{"compound": "Be₄SeO₇", "space_group": "R3, no. 146", "method": "MS2", "remark": "doubtful: it includes the strain energy of another functional's geometry", "energy of mixing from BeO2 and BeSe2 in the Pa-3 structure [meV/atom]": 107.2}